Simulation summary

HSE06+BSE predicts that AlB2N3 in P3m1 (at 5 GPa) has a n at 589 nm including e–h interaction of 2.208.
HSE06+BSE predicts that NaSr2CsCl6 in R3, No. 146 has a n at 589 nm including e–h interaction of 1.768.
HSE06+BSE gives HZO (HfZrO4) in P-4m2, No. 115 (superlattice, 1/1 stacking) a n at 589 nm including e–h interaction of 2.353.
HSE06+BSE gives barium zirconate (BaZrO3) in I4/mcm, No. 140 (applied [110]–[001] shear of +4.5%) a n at 589 nm including e–h interaction of 2.242.